Within LDA (VWN), GdFe2 [F-43m] is found to have a calculated band gap of 0.0 eV.
Within PBEsol, CaRhN [P4₂/mmc] is found to have a bulk elastic modulus of 109 GPa.